First-principles data

At the HISS level, HgSbTeI(010) surface [Cm, no. 8] (4.2 Å film) shows a calculated Eg of 2.50 eV.